DFT results

Nitrogen at an interstitial site (N$_{\mathrm{i}}$) in VSi$_2$ (P6$_2$22, #180) (most favorable position, N surrounded by 2 Si and 3 V atoms) was studied in r²SCAN, where its shortest N-Si distance equals 1.71 Å, its shortest N-V distance equals 1.87 Å and its distance of N from the nearest ideal Si site equals 1.39 Å.